Simulation summary

Within PBEsol, magnesium selenate in I4̄, No. 82 (biaxial ε∥ = -0.75%, (001) plane) is found to have a volume of 18.6 Å³ per atom.